Computed values

When SnAg2Rb2Se4 (space group No. 21) is calculated with PET-MAD-S 1.6 (machine-learned potential), the incompressibility is 17 GPa. When BiInCsH (space group No. 156) is calculated with rev-vdW-DF2, the incompressibility is 19 GPa.